DFT results

| formula | system | functional | remark | net growth per cycle of rhodium at a deposition temperature of 200 °C [atoms/nm²] | net growth per cycle of rhodium at a deposition temperature of 400 °C [atoms/nm²] |
|---|---|---|---|---|---|
| thermal ALD of Rh on Rh(111) using Rh(C2H4)2(acac) and SiH4 | doses: 10 Pa for 2 s then 100 Pa for 10 s, with 5 s purges, acac: acetylacetonate | a mean-field microkinetic model on r2SCAN+rVV10//rev-vdW-DF2 (worse than guessing on published processes) | this model missed its lab check; the model has no sink for the precursor's carbon, so any that stays limits growth; saturation is unsure, as dense layers rebuild the surface; the slab's lower magnetic state isn't used; no growth of Rh, with solid Si favoured; that may be false, as this functional puts deposition too far uphill | 0.00 | 0.0067 |